Crystal & Space group & System & Method & Remark & Result \\
\hline
cubic In₂O₃ (Ia-3) doped with 1.9×10²¹ cm⁻³ Nb (6.25% of the In sites) & - & ordered neutral dopants, site CN = 6 (O neighbors), undoped-host lattice (r2SCAN), site sym. 2, w/o SOC & TASK on r2SCAN geometries & not checked against measurements; another form is close in energy, and other methods may prefer it; the Fermi level is uncertain & Fermi energy measured from the bottom of the conduction band 1.417 eV \\
the reaction SiF2I* → SiF2* + I* on Ni-terminated δ-Ni2Si(100) (axes b < a < c) & - & - & optB88-vdW//rev-vdW-DF2 & the same calculation in rev-vdW-DF2 missed its lab check; a bond is so stretched that an adsorbate may be little more than its pieces & ETS − EIS, with the adsorbed reactant as initial state 0.20 eV \\
freestanding anatase (I41/amd) TiO₂ (101) slab with 4 cation layers & - & 2×1 in-plane cell, NH takes the place of 2 of the oxygen atoms per 39 Å² of each surface & r2SCAN+rVV10 & not checked against measurements & effective coordination number (ECN) in cation layer 1 from the surface, top and bottom averaged 5.0; effective coordination number (ECN) in cation layer 2 from the surface, top and bottom averaged 5.9 \\
gas-phase dissociative ionization e⁻ + SnMeBr2 → SnBr2⁺ + CH3 + 2 e⁻ & - & - & CCSD(T)//ωB97X-D3(BJ) & not checked against measurements & 0 K thermochemical threshold energy 10.51 eV \\
2×1-reconstructed Si(100) slab with both atoms of every dimer singly H-terminated & - & C atom (in C8H11O2Si; bonded to 2 C and Si) of the adsorbed product of the step Si-H* + SiPh(OMe)3 → Si-SiPh(OMe)2* + MeOH, adsorbate coverage of 0.85 per nm² & r2SCAN+rVV10 & the product may have lower forms & carbon–carbon bond length 1.40 Å; C–Si bond length 1.86 Å; vertical distance above the highest heavy atom of the adsorbate-free surface 3.4 Å \\
CoSi & P2₁3 & substrate-free layer, 0.66 nm thick, parallel to the (100) plane, 12 atomic layers, both surfaces Co/Si-terminated and cleaved 0.87 Å above the next Co/Si layer & RPBE on rescaled r2SCAN geometries & functionals differ widely on its moments & highest atom-resolved magnetic moment 0.35 Bohr magnetons; minimum local magnetic moment (negative if antiparallel to the largest) -0.01 Bohr magnetons; summed site magnetic moments Σm_i per 12-atom cell 1.70 Bohr magnetons \\
Pt & Fm-3m & H trapped at a vacancy & PBEsol on rescaled r2SCAN geometries & not checked against measurements; run without spin, though r2SCAN would give the crystal moments & log₁₀ cv for 50% H trapping at 100 °C (cv in vacancies per host atom) -8.0; log₁₀ cv for 50% H trapping at 400 °C (cv in vacancies per host atom) -4.4; log₁₀ cv for 50% H trapping at 800 °C (cv in vacancies per host atom) -2.7 \\
Mn/GaS monolayer with one upper-face S monovacancy (one Mn atom, no substrate) & - & at its energetically most favourable site & r2SCAN+rVV10 & - & signed height from the midplane of the layer, positive above 0.30 Å; Bader charge of Mn 0.29 e; Hirshfeld-partitioned spin magnetization on Mn 2.92 Bohr magnetons; N↑ − N↓ 3 Bohr magnetons; shortest Mn–Ga distance d_min 2.34 Å \\